Simulation summary

Formula	Symmetry	System	Method	Specific surface energy [J m-2]
(0001) trigonal MnCo₂ surface	P-3m1	slab thickness = 6.0 Å	MEAM (force field)	1.79